First-principles data

According to PET-OMAD-S (machine-learned potential), La$_2$CdSi$_2$ in Immm has a bulk modulus of 67 GPa.

According to DFT-r2SCAN, Hg$_3$Ga$_3$Sb$_2$AsTe$_3$ in Cm has a density of states within about 0.4 eV of the Fermi level of 0.055 states/eV per atom and an energy of mixing from HgGaSbTe and HgGaAsTe in the R3m structure of -1.343 meV/atom.